Calculated properties

formula & symmetry & system & functional & remark & result \\
\hline
CaZnIn & P-62m & (10-10) surface, 6.3 Å film & vdW-DF2 & doubtful & DOS within ~0.2 eV of E$_F$ 0.892 states/eV per atom \\
WZrO$_4$ & I4$_1$/amd, tetragonal & Nb$_{Zr}$ center, 1 out of 4 & DFT (LDA) & - & DOS within ~0.4 eV of E$_F$ 0.809 states/eV per atom \\
Ir$_2$Mo & Pnma, orthorhombic & - & DFT (r2SCAN) & - & lattice constant a 4.781 Å; lattice parameter b 4.376 Å; unit-cell parameter c 8.334 Å \\
Ga$_2$ZrHf$_5$O$_2$ & Amm2, orthorhombic & - & DFT (r2SCAN) & - & heat of formation -1.4 eV per atom \\